First-principles data

NiCu4 (space group I4/mmm, #139) / r²SCAN / magnetization 0.011 T / spin polarisation at the Fermi level -3 %